hexagonal La2O3, yttrium at the lanthanum position (Y_La), charge 0, atom: O with 1 Y at 2.32 Å and 3 La at 2.35 Å, 2.3 Å from the defect by PBEsol ΔSCF on r2SCAN geometries (remark: such values missed their lab check) => O 1s BE shift referenced to the same crystallographic site in the pristine host 0.00 eV, O 1s core-level shift with respect to the site-averaged pristine bulk value 0.13 eV
amorphous In-Ga-Zn-O (In:Ga:Zn = 1:3:6), O atom (neighbours Ga at 1.94 Å (which has 4 O), Zn at 1.96 Å (4 O), Zn at 1.97 Å (4 O), Zn at 2.01 Å (3 O); 2.57 Å from the defect) at an O vacancy (charge +2; the missing O was bonded to 4 Zn; nearest metals Zn at 2.4 Å, Zn at 2.8 Å, Zn at 3.0 Å, Zn at 3.1 Å and Ga at 3.6 Å) by LAK ΔSCF on r2SCAN geometries (remark: not checked against measurements; a learned potential made the glass; includes a lasting rearrangement of the glass; without the cell's charged background, about 0.2 eV higher per unit of positive charge) => ΔBE(O 1s) relative to the O mean in the defect-free film 0.80 eV
amorphous In-Ga-Zn-O (In:Ga:Zn = 5:1:6), O atom (neighbours Zn at 2.01 Å (which has 4 O), In at 2.09 Å (4 O), In at 2.24 Å (5 O), In at 2.28 Å (6 O); 2.61 Å from the defect) at an O vacancy (charge 0; the missing O was bonded to 3 In and 1 Zn; nearest metals Zn at 1.6 Å, In at 2.1 Å, In at 2.3 Å, In at 2.8 Å and In at 2.9 Å) by LAK ΔSCF on r2SCAN geometries (remark: not checked against measurements; a learned potential made the glass) => ΔBE(O 1s) relative to the O mean in the defect-free film 0.43 eV
rhombohedral LaAlO3 (R-3c), hydrogen–hafnium defect pair (H_i–Hf_Al), charge 0, atom: O with 1 Al at 1.85 Å, 1 Hf at 2.07 Å and 3 La at 2.33 to 3.12 Å, 2.1 Å from the defect by r2SCAN ΔSCF (remark: such values missed their lab check) => O 1s binding energy shift with respect to the pristine bulk -0.24 eV, initial-state O 1s binding-energy shift with respect to the pristine crystal -0.12 eV, screening contribution to the O 1s binding-energy shift with respect to the pristine crystal -0.12 eV
m-HfO2(001) on a-SiO2, O atom (bonded to 1 Si at 1.71 Å and 2 Hf at 2.11 to 2.17 Å; 3.4 Å from the defect's centre; at the interface) at interstitial H (charge +1; 1.5 Å into the amorphous SiO2 from the interface) in a stack by HSE06 ΔSCF (remark: atoms' shifts narrowly missed their lab check; one small model of the interface) => O 1s binding energy shift with respect to the same atom without the defect 0.20 eV
fluorinated wurtzite ZnO(10-10) (F coverage 11.9 nm⁻²), O atom (bonded to H and C, and to Zn of the surface; donating an H bond to O) of intact adsorbed MeOH, coverage 0.75 per nm² by HSE06 ΔSCF on r2SCAN+rVV10 geometries (remark: not checked against measurements; the surface is metastable, as it has a lower form) => O 1s core-level shift relative to O bonded to H and C in gas-phase methanol -0.02 eV
amorphous Al2O3 film on amorphous InGa3Zn2O8, O atom (bonded to 2 Ga at 1.82 to 2.10 Å, 1 Zn at 2.01 Å and 1 In at 2.24 Å; 4.6 Å from the defect's centre; 4.6 Å into the amorphous InGa3Zn2O8 from the interface) at an O vacancy (charge +2; 6.5 Å into the amorphous InGa3Zn2O8 from the interface) in a stack by r2SCAN ΔSCF on HSE06 geometries (remark: atoms' shifts narrowly missed their lab check; one small model of the interface; includes a wider rearrangement of the stack; atoms move off their sites) => O 1s CLS vs. mean BE inside defect-free a-InGa3Zn2O8 0.40 eV
amorphous HfO2 bearing 6.7 OH groups per square nanometer, O atom (in a molecule with no bond to the surface; bonded to C; one of 6 alike) of intact adsorbed Mo(CO)6, coverage 0.84 per nm² by PBEsol ΔSCF on r2SCAN+rVV10 geometries (remark: not checked against measurements; one small patch, and a learned potential made the glass) => ΔEB(O 1s) vs. O bonded to C in gas-phase molybdenum hexacarbonyl -1.09 eV
amorphous In-Ga-Zn-O (In:Ga:Zn = 2:1:3), O atom (neighbours Ga at 1.87 Å (which has 5 O), Zn at 1.97 Å (4 O), In at 2.18 Å (6 O), In at 2.49 Å (6 O)), defect-free, quenched sample 6 by r2SCAN ΔSCF (remark: not checked against measurements; a learned potential made the glass) => ΔBE(O 1s) relative to the O mean in the defect-free film -0.48 eV
cubic Y2O3 (Ia-3), yttrium–oxygen divacancy (V_Y–V_O), charge -3, on the Y site with 6 O at 2.28 Å, atom: O with 3 Y at 2.13 to 2.24 Å, 2.6 Å from the defect by r2SCAN ΔSCF (remark: such values missed their lab check) => O 1s binding energy shift with respect to the pristine bulk -1.53 eV, initial-state O 1s binding-energy shift with respect to the pristine crystal -1.48 eV, screening contribution to the O 1s binding-energy shift with respect to the pristine crystal -0.05 eV
amorphous HfO2 film on amorphous InGaZnO4, O atom (bonded to 1 H at 0.97 Å and 2 Hf at 2.09 to 2.22 Å; bonded to the added H; 6.0 Å into the amorphous HfO2 from the interface) at an O vacancy with added 2 H (charge +4; 5.3 Å into the amorphous HfO2 from the interface) in a stack by HSE06 ΔSCF (remark: atoms' shifts narrowly missed their lab check; one small model of the interface; includes a wider rearrangement of the stack; the passivant doesn't stay bonded at the defect) => O 1s binding energy shift with respect to the same atom without the defect 2.37 eV
amorphous HfO2 capacitor with TaN(001) electrodes and 4.8 excess O atoms per nm², added O atom (bonded to 1 Ta at 2.02 Å and 2 Hf at 2.12 Å; 1.9 Å into the amorphous HfO2 from the electrode's outer plane) at interstitial O (1.9 Å into the amorphous HfO2 from the electrode's outer plane) in a stack by PBEsol ΔSCF on r2SCAN geometries (remark: atoms' shifts narrowly missed their lab check; one small model of the interface; the stack has a lower, rebuilt form; includes a wider rearrangement of the stack; the shift's zero is unsure by a few tenths of an eV) => ΔBE(O 1s) vs. the defect-free a-HfO2 average at 3–5.5 Å from the metal -0.89 eV, O 1s binding-energy shift excluding final-state screening, referenced to the average 3 to 5.5 Å from the metal in amorphous HfO2 without the defect -0.56 eV, O 1s final-state shift relative to the mean line of defect-free amorphous HfO2 between 3 and 5.5 Å from the metal -0.33 eV